First-principles data

## CsCuO (space group Cmcm, orthorhombic), neutral V_O center, O-rich
DFT-r2SCAN results
formation energy: 4.10 eV

## NbO(PO4) (space group P4/nmm)
QSGW results
calculated band gap: 7.19 eV